DFT results

formula  symmetry  theory  remark  result
Pd4Pt3Cu4  C2/m  DFT-r2SCAN  -  centre of the filled Cu d states -2.24 eV
CsKSn2  C2/c  DFT-r2SCAN  -  volume 45.5 Å³/atom
TlTbF6  Amm2  r2SCAN+rVV10  4f levels left out  theoretical least direct gap 3.07 eV
La2MoO6  Fm-3m  DFT-PBE  -  energy of formation -2.62 eV/atom
orthorhombic YPdAl  -  DFT-r2SCAN  -  net moment 0.00 μB/atom
CuZn2GaTe4  I-42m  DFT-HSE06  -  theoretical least direct gap 1.70 eV
LaOsSi  P4/nmm  DFT-r2SCAN  -  volume 21.8 Å³/atom
TiMo8Pt  P4mm  DFT-PBE  -  net moment 0.00 μB/atom